Q: What does DFT (r2SCAN) give for CaSb10O10S6 (space group C2/c)?
A: The electrons per atom (filled shells, Sb 5s) is 1.6, the band centre from the valence band top (filled shells, Sb 5s) is -7.08 eV, the electrons per atom (filled shells, Sb 5p) is 1.8, the band centre from the valence band top (filled shells, Sb 5p) is -3.57 eV, the electrons per atom (filled shells, O 2p) is 5.0 and the band centre from the valence band top (filled shells, O 2p) is -3.72 eV.

Task: estimate the r²SCAN+rVV10 result for orthorhombic SrLiK2Br5 (space group No. 36).
Answer: electrons per atom (filled shells, K 3p) 6.0, band centre from the valence band top (filled shells, K 3p) -11.74 eV, electrons per atom (filled shells, Br 4p) 5.8 and band centre from the valence band top (filled shells, Br 4p) -1.05 eV

Q: What does DFT (r2SCAN) give for trigonal AuPtAgF6 (space group No. 163)?
A: The electrons per atom (filled shells, F 2p) is 5.6 and the band centre from the valence band top (filled shells, F 2p) is -4.82 eV.

Task: estimate the DFT (r2SCAN) result for Au5GaSn4 (space group P1).
Answer: electrons per atom (filled shells, Au 5d) 9.6, band centre from the Fermi level (filled shells, Au 5d) -5.01 eV, electrons per atom (filled shells, Ga 4s) 1.4, band centre from the Fermi level (filled shells, Ga 4s) -6.29 eV, electrons per atom (filled shells, Ga 4p) 2.2 and band centre from the Fermi level (filled shells, Ga 4p) -4.21 eV